First-principles data

r2SCAN predicts that LuMn26Co27 (space group R3m, #160) has a largest atom-resolved magnetic moment of 3.16 Bohr magnetons, a μ_0M of 2.08 T, a Fermi-level spin polarization magnitude of 76 % and a FM stabilisation energy against the most favourable competing order of 23 meV per magnetic atom. r2SCAN predicts that CoNiSi (space group P6_3/mmc, #194) has a theoretical electronic band gap of 0.0 eV.